Pb<sub>4</sub>AtI<sub>7</sub> [Cm, #8] by optB86b-vdW -> CBM effective mass 0.31 mₑ
CIN [Pmmn, #59] by r2SCAN+D3(BJ) (remark: doubtful: it relaxed to a cell whose proportions differ from the given one's by over 8%) -> CBM effective mass 1.12 mₑ
InS [Pnnm, #58], +3% uniaxial strain along [100], other dimensions held by DFT-r2SCAN -> CBM effective mass 0.44 mₑ; vs experimental value: unstrained InS (orthorhombic, Pnnm): electron mass = 0.4 m_e
tetragonal CHN by rVV10 -> CBM effective mass 1.03 mₑ
NaBaLaBr6 [P3], -1% biaxial strain in the (0001) plane by DFT-HSE06 (remark: doubtful: the differences between the cells may be largely numerical noise or rounding) -> CBM effective mass 1.32 mₑ
K2CdGeSe3S [Cmm2] by DFT-PBEsol -> CBM effective mass 0.45 mₑ
Ge2H2Cl4 [P21/c] by DFT-r2SCAN (remark: doubtful) -> CBM effective mass 2.19 mₑ
PCl2 [P-1] by GLLB-SC -> CBM effective mass 1.39 mₑ
BeCu<sub>2</sub>I<sub>4</sub> [I-42m, #121] by GFN1-xTB (tight binding) -> CBM effective mass 0.17 mₑ
RbLi2BrCl2 [Immm], +0.8% uniaxial strain along [010] by r2SCAN+rVV10 -> CBM effective mass 0.41 mₑ
In3GaS4 [Cm], -2% biaxial strain in the (100) plane by rev-vdW-DF2 -> CBM effective mass 0.16 mₑ
Cu<sub>2</sub>HgSiS<sub>4</sub> [I-42m, #121], at 2 GPa by DFT-HSE06 -> CBM effective mass 0.22 mₑ
HgZn4SeTe4 [Cm], at 1.5 GPa by DFT-PBEsol -> CBM effective mass 0.06 mₑ
Ba<sub>2</sub>AlNbO<sub>6</sub> [Fm-3m, #225], +2% biaxial strain in the (111) plane by mBEEF (remark: doubtful: the result may have an error that comes from the set-up or the analysis) -> CBM effective mass 1.18 mₑ
BaSF [C2/m] by DFT-PBEsol -> CBM effective mass 1.57 mₑ
BaCa<sub>2</sub>GaO<sub>4</sub>F [I4/mcm, #140] by DFT-r2SCAN -> CBM effective mass 0.45 mₑ
SrCa<sub>4</sub>MgS<sub>6</sub> [C2/m, #12] by DFT-r2SCAN (remark: doubtful) -> CBM effective mass 0.44 mₑ
C<sub>28</sub>H<sub>22</sub>O<sub>2</sub>S<sub>4</sub> [P2<sub>1</sub>/c, #14], at 2 GPa by r2SCAN+rVV10 -> CBM effective mass 1.77 mₑ
In2O3 [C2/m], at 10 GPa by SCAN+rVV10 -> CBM effective mass 0.17 mₑ; vs experimental value: In2O3 (Ia-3) at ambient pressure: electron mass = 0.3 m_e (crystalline)
LiCuHgSiS<sub>4</sub> [I-4, #82] by DFT-PBEsol -> CBM effective mass 0.21 mₑ
ZnP<sub>2</sub> [Pna2<sub>1</sub>, #33], at 10 GPa by DFT-r2SCAN -> CBM effective mass 0.45 mₑ
Ba<sub>2</sub>TlNbO<sub>6</sub> [C2/m, #12] by DFT-PBEsol -> CBM effective mass 0.33 mₑ
C<sub>8</sub>H<sub>6</sub>Se<sub>2</sub> [P2<sub>1</sub>/c, #14], at 3 GPa by r2SCAN+D3(BJ) (remark: doubtful: two programs disagree under rVV10) -> CBM effective mass 1.66 mₑ
Mg<sub>3</sub>HgS<sub>3</sub>Se [Amm2, #38] by DFT-HSE06 -> CBM effective mass 0.21 mₑ